When substitutional Sc on the Al site complexed with substitutional Hf on the Al site in wurtzite aluminium nitride in P6₃mc (charge 0, spin 1/2, about C1 symmetry, nucleus: N with 2 Al at 1.83 to 1.85 Å, 1 Hf at 2.02 Å and 1 Sc at 2.07 Å, 2.07 Å from the atom with the most spin) is calculated with PBEsol on HSE06 geometries, the a_iso(¹⁴N) is 0.21 MHz, the axial part b of the ¹⁴N hyperfine interaction (A∥ = a_iso + 2b) is 1.56 MHz, the ¹⁴N nuclear quadrupole coupling constant is 0.88 MHz and the spin density integrated over the atom's Voronoi cell is 0.050 electrons.

When substitutional Nb on the Ga site in wurtzite gallium mononitride (charge 0, spin 1, about C3v symmetry, nucleus: N with 4 Ga at 1.94 to 1.95 Å, 4.44 Å from the atom with the most spin, mean of 6 alike) is calculated with PBEsol on HSE06 geometries, the a_iso(¹⁴N) is 1.41 MHz, the axial part b of the ¹⁴N hyperfine interaction (A∥ = a_iso + 2b) is 0.11 MHz, the ¹⁴N nuclear quadrupole coupling constant is -0.09 MHz and the spin density integrated over the atom's Voronoi cell is 0.004 electrons.